Simulation summary

Compound & Space group & Theory & Result \\
\hline
RhSBr & C2/m, No. 12 & HSE06 & calculated E_gap 1.8 eV \\
La2Zn3Al5 & Ibam, No. 72 & r2SCAN & L* 81; CIE 1976 a* coordinate 2; b* value -1; CIELAB chroma C* 2 \\